## Ca2Si3 (Cmcm, #63), (1 0 1) slab
r²SCAN results
γ_surf: 0.63 J m-2

## Cu2Mg(PO4)2 (P2_1/c, #14), temperature: 300
r2SCAN+U results
Γ_4ph/Γ_total of heat-carrying phonons at 300 K (r2SCAN+U, BTE): 12.0 %
phonon mean free path at 50% cumulative lattice thermal conductivity at 300 K (BTE, r2SCAN+U): 28.3 nm

## Tl3Mn2F7 (I4/mmm)
r²SCAN results
remark: with a line 90% as strong at 384 cm⁻¹
frequency of the most intense IR-active mode: 150 cm⁻¹

## Ge5Te6 (R-3m, #166)
HSE06+D3 results
calculated bandgap: 0.00 eV

## Hf2ZrC3 (P-3m1)
HSE06, intrinsic part, bands filled at 300 K results
spin Hall conductivity (HSE06): -364 ħ/e S/cm
SHC for spin along the spin-current direction (HSE06): 2 ħ/e S/cm

## La4GeTe3 (Pm-3m)
r2SCAN+rVV10 results
V/N: 33.0 A^3/atom

## Li2BeSiS4 (I-4, #82)
r2SCAN+rVV10 results
calculated bandgap: 3.58 eV

## La2Sc2Ga2O (I4/mmm)
r²SCAN results
calculated bandgap: 0.00 eV

## Ge3TeSe2 (C2/m)
r2SCAN+rVV10 results
enthalpy of formation: -0.17 eV per atom

## CeCoAl4Si2 (P4/mmm, #123)
r²SCAN results
V/N: 17.0 A^3/atom

## ordered In0.875Ga0.125As (F-43m, #216), (3 1 1) slab
r2SCAN+rVV10 results
γ_surf: 0.85 J m-2

## ordered Mg0.5Hg0.25Cd0.25Se (I-42m, #121)
HSE results
calculated smallest direct band-gap energy Eg,dir: 1.94 eV
bandgap calculated with spin–orbit coupling (SOC): 1.81 eV
volumetric mass density: 5.07 g/cc
energy relative to competing phases: 9 meV atom⁻¹

## TbFeB (Pnma), (103) surface
r²SCAN results
work function: 3.65 eV

## NaNb3Te4O16 (P2_1/m, #11)
r²SCAN results
magnetization M: 0.00 μ_B/atom

## TbS (Fm-3m)
r2SCAN, for the best-conducting or the mean polarisation results
lowest plasmon energy ħω_p (highest-conductivity or averaged polarization): 3.03 eV

## Bi16O25 (I-42m)
r²SCAN results
enthalpy of formation: -1.22 eV per atom